derived from HSE06, and from the study of self-trapping (r²SCAN, with the carrier's self-interaction removed), with any spin-orbit correction predicts that ZnCN2 (zinc cyanamide) (space group I-42d) has a calculated band gap (including any spin-orbit correction) minus the self-trapped hole level depth of 3.75 eV.